Computed values

| Crystal | System | Theory | Remark | Quadrupole coupling C_Q of ⁶⁷Zn [MHz] |
|---|---|---|---|---|
| amorphous GaZnO_x (Ga/Zn = 1/5) | Zn atom (bonded to 5 O at 2.00 to 2.11 Å), defect-free, melt-quenched sample 3 | r2SCAN with semicore states | such values missed their lab check; a learned potential made the glass | 10.9 |